{"compound": "SnZnCrSe4", "space_group": "#74", "method": "r2SCAN", "unit-cell parameter a [Å]": 7.706, "unit-cell edge length b [Å]": 7.717, "cell length c [Å]": 10.97}
{"compound": "NiCu4", "space_group": "#139", "method": "r2SCAN", "unit-cell parameter a [Å]": 2.515, "cell length c [Å]": 17.70, "mass per unit volume [g cm⁻³]": 9.282, "average nearest-neighbor distance [Å]": 2.494, "shortest interatomic distance [Å]": 2.480}
{"compound": "InSiTe3", "space_group": "P-31m", "system": "Sr substituting for In, 25% Sr", "method": "r2SCAN+D3(BJ)", "unit-cell parameter a [Å]": 7.127, "cell length c [Å]": 7.300, "average nearest-neighbor distance at the 6-coordinate dopant site [Å]": 3.271, "relative change in volume per atom [%]": 2.475}
{"compound": "Mg3CdZn4O8", "space_group": "#5", "system": "Al substitutional on Zn (Al(Zn)) (site 2 of 3), dopant: Al, 25%", "method": "r2SCAN", "unit-cell parameter a [Å]": 7.745, "unit-cell edge length b [Å]": 8.025, "cell length c [Å]": 6.582, "average nearest-neighbor distance at the 4-coordinate dopant site [Å]": 1.792, "relative change in volume per atom [%]": -0.377}
{"compound": "Sr2ZnGa3Al4", "space_group": "#115", "system": "Hg substitutional on Ga (Hg(Ga)) (4-fold site), on 1 of 12 sublattice sites", "method": "r2SCAN", "unit-cell parameter a [Å]": 4.368, "cell length c [Å]": 11.07, "average nearest-neighbor distance at the 4-coordinate dopant site [Å]": 2.650, "relative change in volume per atom [%]": 0.677}
{"compound": "tetragonal VIr", "system": "Cd substitutional on Ir (Cd(Ir)), on 1 of 16 sublattice sites", "method": "r2SCAN", "unit-cell parameter a [Å]": 2.744, "cell length c [Å]": 3.663, "average nearest-neighbor distance at the 12-coordinate dopant site [Å]": 2.775, "relative change in volume per atom [%]": 1.095}
{"compound": "BeCN2", "space_group": "#122", "method": "HSE06", "unit-cell parameter a [Å]": 7.765, "cell length c [Å]": 5.021, "mass per unit volume [g cm⁻³]": 2.152, "average nearest-neighbor distance [Å]": 1.343, "shortest interatomic distance [Å]": 1.216}
{"compound": "MgBe2S3", "space_group": "#9", "system": "I substitutional on S (I(S)) (next to 2 Be), on 1 of 18 sublattice sites", "method": "r2SCAN", "unit-cell parameter a [Å]": 6.318, "unit-cell edge length b [Å]": 11.09, "cell length c [Å]": 6.200, "average nearest-neighbor distance at the 2-coordinate dopant site [Å]": 2.554, "relative change in volume per atom [%]": 2.030}
{"compound": "Ta2Nb4VN7", "space_group": "P-6m2", "method": "r2SCAN", "unit-cell parameter a [Å]": 2.924, "cell length c [Å]": 19.91}
{"compound": "Mg3Hg2ZnTe6", "space_group": "P3m1", "system": "Se substituting for Te (next to 4 Hg), 1 in 18", "method": "r2SCAN", "unit-cell parameter a [Å]": 4.540, "cell length c [Å]": 22.27, "average nearest-neighbor distance at the 4-coordinate dopant site [Å]": 2.697, "relative change in volume per atom [%]": -1.024}
{"compound": "Nb2Pd9Sb", "space_group": "#123", "system": "Mn substitutional on Nb (Mn(Nb)), on 1 of 4 sublattice sites", "method": "r2SCAN", "unit-cell parameter a [Å]": 3.961, "cell length c [Å]": 11.92, "average nearest-neighbor distance at the 12-coordinate dopant site [Å]": 2.784, "relative change in volume per atom [%]": -0.868}
{"compound": "Y2GeMoO8", "space_group": "#82", "system": "La substitutional on Y (La(Y)) (site 2 of 2), dopant: La, 25%", "method": "HSE06", "unit-cell parameter a [Å]": 5.141, "cell length c [Å]": 11.16, "average nearest-neighbor distance at the 8-coordinate dopant site [Å]": 2.471, "relative change in volume per atom [%]": 3.388}
{"compound": "Ti3TaAl4", "space_group": "#123", "method": "r2SCAN", "unit-cell parameter a [Å]": 2.812, "cell length c [Å]": 16.36}
{"compound": "TaCo2Al", "space_group": "#225", "system": "Ca substitutional on Ta (Ca(Ta)), on 1 of 8 sublattice sites", "method": "r2SCAN", "unit-cell parameter a [Å]": 5.945, "average nearest-neighbor distance at the 8-coordinate dopant site [Å]": 2.696, "relative change in volume per atom [%]": 1.219}
{"compound": "L12 NbRh3", "method": "PBEsol", "unit-cell parameter a [Å]": 3.845, "experiment": "a = 3.865 Å (L1_2)"}
{"compound": "ScAu2Zn2Ga", "space_group": "#164", "method": "r2SCAN", "unit-cell parameter a [Å]": 4.494, "cell length c [Å]": 5.801, "mass per unit volume [g cm⁻³]": 10.46, "average nearest-neighbor distance [Å]": 2.697, "shortest interatomic distance [Å]": 2.596}